Formula & Symmetry & Case & Method & Remark & Result \\
\hline
Br₂ICl & C2/m & - & vdW-DF & - & hole mass (harmonic mean over directions) 1.702 m_e; shear modulus (Hill average) 3.48 GPa; Young's modulus (Hill average) 9.10 GPa; highest zone-centre vibration of the computed cell 225.8 cm⁻¹; energy of mixing from BrCl and BrI in the Cmcm structure -13.54 meV/atom; Poisson's ratio (Hill average) 0.308 \\
LiZrRhPb & F-43m & - & r2SCAN+SOC & - & calculated smallest direct gap 1.810 eV \\
AuAgIn & - & (001) slab, about 9 Å thick & DFT-PBEsol & - & calculated band gap 0.00 eV \\
ZnNbF₆ & R-3 & (11-20) surface plane, 10.5 Å film & DFT-HSE06 & - & calculated band gap 0.29 eV \\
MnPd₄Cu₄ & - & (110) slab, about 11 Å thick (on the ordered crystal's own axes) & DFT-HSE06 & - & work function 4.78 eV \\
AgHS & Ama2 & (110) surface plane, 4.3 Å film & DFT-PBEsol & - & ionization energy 5.05 eV \\
La₂AsSe & P4/mmm & (110) surface plane, 15.2 Å film & DFT-PBEsol & doubtful & density of states within about 0.2 eV of the Fermi level 0.425 states/eV per atom \\
lead iron tantalate & I4/m & - & DFT-PBEsol & not the ground state & formation energy -1.79 eV per atom \\